Calculations on W diffusion along the Σ9 (221)[1-10] symmetric tilt grain boundary in bcc Mo with r2SCAN (remark: this method missed its lab check) yield a ΔE for moving the solute from its most stable bulk Mo site to the segregation site (negative = downhill) of 0.01 eV.